First-principles data

O_i in polar orthorhombic HfO2 (space group Pca21) (total magnetization (μB): 1 for q = +1, 0 for q = 0) was studied in hybrid DFT (HSE06) (remark: one charge is never the lowest (negative U)), where its generalized coordinate change ΔQ, charge states +1/0 equals 3.14 amu^½ Å and its maximum ionic displacement between the +1 and 0 charge states equals 0.22 Å.

Within HSE06 on r2SCAN geometries, an In atom (bonded to 5 O; 3.77 Å from the defect) at an O vacancy with one H 3.2 Å away (charge -1; as H on metal; the missing O was bonded to 4 In; the metals nearest to the vacant site are In at 1.8 Å, In at 1.8 Å, In at 2.4 Å, In at 3.8 Å and In at 3.8 Å) in amorphous In-Ga-O with In:Ga = 3:1 (remark: such values missed their lab check, which had only other elements; a learned potential made the glass; metals trap two of the electrons, and in HSE06 such forms are almost never as stable as charge +1) is found to have an indium-115 quadrupolar coupling C_Q of 217 MHz.

The (S_Ge + F_i) complex in Ge (lowest-energy configuration for each charge state) was studied in hybrid DFT (HSE06), where its E(+/−) - E_VBM equals 0.72 eV, its linear pressure coefficient of ε(+1/-1) − E_VBM equals -1 meV/GPa and its linear pressure coefficient of E_CBM − ε(+1/-1) equals 53 meV/GPa.

Within PBEsol on HSE06 geometries, the (Hf_Al + Ti_Al) complex in AlN (charge +1, spin 1/2, about Cs symmetry, nucleus: Hf with 5 N at 2.01 to 2.90 Å, part of the defect, 3.15 Å from the atom with the most spin) (remark: hardly checked against measurements for such a metal; the isotropic part lacks core polarization) is found to have a ¹⁷⁷Hf Fermi contact hyperfine interaction of -3.73 MHz and an axial part (A∥ − A_iso)/2 of the ¹⁷⁷Hf hyperfine tensor of 2.36 MHz.